Computed values

Calculations on AgHg2GaSe2S2 in Fmm2, orthorhombic with r2SCAN+D3(BJ) yield a formation enthalpy of -0.42 eV/atom.

Calculations on SrCa3S4 in R-3m, rhombohedral with DFT-PBEsol yield a formation enthalpy of -2.21 eV/atom.

Calculations on MgGa2As2O7 in R32, rhombohedral with DFT (r2SCAN) yield a formation enthalpy of -1.82 eV/atom.

With r2SCAN-L, we obtain for Lu2ZnSb in Amm2, orthorhombic a formation enthalpy of -0.65 eV/atom.

With LAK, we obtain for SnZrGe2O7 in C2 (remark: doubtful: it includes the strain energy of another functional's geometry) a formation enthalpy of -2.27 eV/atom.

With MS0, we obtain for CaSb2 (calcium diantimonide) in Cmcm, orthorhombic (remark: doubtful: it includes the strain energy of another functional's geometry) a formation enthalpy of -0.62 eV/atom.

With hybrid DFT (HSE06), we obtain for Sc2N in I41/amd, tetragonal (remark: doubtful: it includes the strain energy of another functional's geometry) a formation enthalpy of -1.35 eV/atom.

With DFT (LDA), we obtain for Be2Au in Fd-3m, cubic a formation enthalpy of -0.17 eV/atom.

Calculations on Na2Cd2SSe2 in C2/m, monoclinic with DFT-PBEsol yield a formation enthalpy of -0.78 eV/atom.

Calculations on CsKS in F-43m, cubic with hybrid DFT (HSE06) yield a formation enthalpy of -1.07 eV/atom.

With DFT-PBEsol, we obtain for Cd3Mg2S3Se2 in R3m, rhombohedral a formation enthalpy of -0.87 eV/atom.

Calculations on V7Ge in Pm-3 with rVV10 yield a formation enthalpy of -0.13 eV/atom.